Simulation summary

With r2SCAN+rVV10 with HSE06 band edges, we obtain for P-6m2 WC (11-20) on a P-31m CdAs2O6 (10-10) substrate (remark: this method failed a lab check: a barrier's change between two metals on one substrate) an electron barrier of 0.600 eV and a hole barrier of 3.62 eV. Calculations on F-43m CdSe(100) on Pa-3 ZnSe2(100) with r2SCAN+rVV10 with HSE06 band edges yield a valence offset (film less substrate) of -0.493 eV and a conduction offset (film less substrate) of -0.756 eV. With r2SCAN+rVV10 with HSE06 band edges, we obtain for P31c Si3N4 (10-10) on top of I4/mmm Ca4Sb2O (001) a valence offset (film less substrate) of -2.36 eV and a conduction offset (film less substrate) of 2.42 eV. Calculations on Fm-3m Au (111) on a R-3m MgAl2Se4 (0001) substrate, coincidence cell 2 with r2SCAN+rVV10 with HSE06 band edges (remark: this method failed a lab check: a barrier's change between two metals on one substrate) yield an electron barrier of 0.910 eV and a hole barrier of 1.05 eV. With r2SCAN+rVV10 with HSE06 band edges, we obtain for Fm-3m NaF (100) on top of R-3c GaF3 (01-12) a valence offset (film less substrate) of 4.95 eV and a conduction offset (film less substrate) of 6.03 eV. With r2SCAN+rVV10, we obtain for a film of P-4m2 AlGaAs2 (100) [zincblende (110)] on I-42m Cu2CdSnTe4 (101) a work of separation of 0.789 J/m², a shortest distance across of 2.58 Å and an interface dipole of -0.131 eV. With r2SCAN+rVV10 with HSE06 band edges, we obtain for Fddd Sc2S3 (001) on top of Fd-3m La2Zr2O7 (110) a valence offset (film less substrate) of 1.82 eV and a conduction offset (film less substrate) of -1.79 eV. With r2SCAN+rVV10, we obtain for Fm-3m Ag(111) on I-42d CuInTe2(110) (remark: this method failed a lab check: work of separation) a work of separation of 1.09 J/m². With r2SCAN, we obtain for the (101) facet of Cu3Li2 [P-1] a surface energy of 0.89 J/m². With r2SCAN+rVV10 with HSE06 band edges, we obtain for ML MoTe2 contacted by Rh (110) (remark: this method failed a lab check: a barrier's change between two contacts, against spectra) an electron barrier of 0.758 eV and a hole barrier of 0.618 eV. Calculations on Fm-3m Cs2PtCl6 (111) on top of P6_3/mmc BN (0001) with r2SCAN+rVV10 with HSE06 band edges yield a valence offset (film less substrate) of -0.710 eV and a conduction offset (film less substrate) of -3.07 eV. With r2SCAN+rVV10 with HSE06 band edges, we obtain for R32 Ni3Se2 (01-12) on a Pnma PbBi2S4 (001) substrate (remark: this method failed a lab check: a barrier's change between two metals on one substrate) an electron barrier of 0.109 eV and a hole barrier of 1.17 eV. Calculations on the Cd (0001)/LiCl (110) interface with r2SCAN+rVV10 with HSE06 band edges yield an electron barrier of 3.71 eV. With r2SCAN, we obtain for chalcopyrite SnMgAs2 a volume of 27.6 Å³ per atom. Calculations on a film of Fm-3m Pt (100) on Pcca BiGaO3 (100), coincidence cell 3 with r2SCAN+rVV10 yield a shortest distance across of 2.03 Å and an interface dipole of 1.67 eV. Calculations on a film of Im-3m Cr (100) on Ia-3 Gd2O3 (110) with r2SCAN+rVV10 yield a shortest distance across of 1.97 Å and an interface dipole of 2.53 eV. Calculations on a film of Cmcm ZrSi2 (021) on Pm-3m MgAu (110) with r2SCAN+rVV10 yield a work of separation of 1.91 J/m², a shortest distance across of 2.43 Å and a contact potential of 0.631 eV. With r2SCAN+rVV10, we obtain for a film of P-6m2 LiPd (10-10) on P6/mmm BaAg5 (10-10), coincidence cell 3 a work of separation of 2.14 J/m², a shortest distance across of 2.52 Å and a contact potential of 0.352 eV. With dielectric-dependent PBE0, we obtain for the Zn0.8Si0.2O1.2/GaN heterojunction (remark: a learned potential made the glass) a computed insulator gap of 4.40 eV. With r2SCAN+rVV10, we obtain for a film of P4/nmm SrTiN2 (001) on I4/mmm Sr2TiO4 (001) a work of separation of 1.82 J/m², a shortest distance across of 2.42 Å and an interface dipole of 0.233 eV. With r2SCAN+rVV10, we obtain for a film of Fd-3m TiW (100) [bcc (100)] on Ccce AuSn4 (010) a work of separation of 2.86 J/m², a shortest distance across of 2.68 Å and a contact potential of -0.638 eV. Calculations on the Cu (111)/W-terminated WC (0001) interface with r2SCAN+rVV10 yield a work of separation of 4.16 J/m², a work of adhesion (at most twice the metal's surface energy) of 3.71 J/m², a contact angle of 0 degrees and a spacing of 2.22 Å. With r2SCAN+rVV10 with HSE06 band edges, we obtain for Fm-3m Ag (100) on an I4/mmm La2O2Te (101) substrate, coincidence cell 3 (remark: this method failed a lab check: a barrier's change between two metals on one substrate) an electron barrier of 1.93 eV and a hole barrier of 0.691 eV. Calculations on I4_1/a BaMoO4 (001) on top of F-43m GaAs (110), coincidence cell 2 with r2SCAN+rVV10 with HSE06 band edges yield a valence offset (film less substrate) of -4.03 eV and a conduction offset (film less substrate) of 0.186 eV.